First-principles data

Crystal; Space group; Theory; N(E_F) [per eV per atom]
Y₃Mg₂Au₄; Amm2, no. 38; r2SCAN; 0.65